Crystal & Case & Theory & Remark & Result \\
\hline
2L WSe$_{2}$ (R-type, AbA BcB → AbA CaC sliding) & with -4% biaxial strain applied, stacking notation starts at the bottom, capitals mark anions & optB86b-vdW & not checked against measurements & lattice constant (fixed at the monolayer value under this strain) 3.165 Å; change in the electrostatic potential step (top vacuum minus bottom vacuum) 69.6 mV; switchable out-of-plane polarization P_2D (half the absolute change in dipole per area) 0.308 pC/m; 2D stiffness coefficient C11 of a single layer 173.2 N/m; 2D stiffness coefficient C12 of a single layer 30.3 N/m \\
a 5-layer stack of BN in Ab Bc Cb Ba Ac stacking & sites lettered from the bottom, anions in capitals & optB86b-vdW & not checked against measurements & lattice constant a (taken from the isolated layer and kept fixed) 2.510 Å; E$_{b}$ per interface 25.48 meV Å⁻²; electrostatic potential offset between vacuum plateaus (top minus bottom) 432.6 mV; 2D sheet polarization normal to the plane (positive toward the top) 3.830 pC/m \\
a 5-layer stack of WS2 in AbA BcB CaC AbA CaC stacking & sites lettered from the bottom, anions in capitals & rev-vdW-DF2 & not checked against measurements & lattice constant a (taken from the isolated layer and kept fixed) 3.170 Å; E$_{b}$ per interface 22.55 meV Å⁻²; electrostatic potential offset between vacuum plateaus (top minus bottom) -122.3 mV; 2D sheet polarization normal to the plane (positive toward the top) -1.083 pC/m \\
2L MoS$_{2}$ (R-type, AbA BcB → AbA CaC sliding) & with +4% biaxial strain applied, stacking notation starts at the bottom, capitals mark anions & optB86b-vdW & not checked against measurements & lattice constant (fixed at the monolayer value under this strain) 3.288 Å; change in the electrostatic potential step (top vacuum minus bottom vacuum) 143.5 mV; switchable out-of-plane polarization P_2D (half the absolute change in dipole per area) 0.635 pC/m; 2D stiffness coefficient C11 of a single layer 103.7 N/m; 2D stiffness coefficient C12 of a single layer 25.3 N/m \\
3-layer stack of InSe in AbbA BccB CbbC stacking & registry given bottom first, anions in caps & r2SCAN+rVV10 & - & lattice constant a (taken from the isolated layer and kept fixed) 4.005 Å \\
α-In$_{2}$Se$_{3}$/α-In$_{2}$Se$_{3}$ bilayer (top layer fourfold side up, bottom layer fourfold side down) undergoing interlayer translation from AbBcA BaCcB to AbBcA CbAaC & with +2% biaxial strain applied, stacking notation starts at the bottom, capitals mark anions & LDA & not checked against measurements & lattice constant (fixed at the monolayer value under this strain) 4.061 Å; change in the electrostatic potential step (top vacuum minus bottom vacuum) -86.1 mV; switchable out-of-plane polarization P_2D (half the absolute change in dipole per area) 0.381 pC/m; peak interlayer shear stress τ$_{max}$ 443 MPa; 2D stiffness coefficient C11 of a single layer 63.7 N/m; 2D stiffness coefficient C12 of a single layer 23.2 N/m \\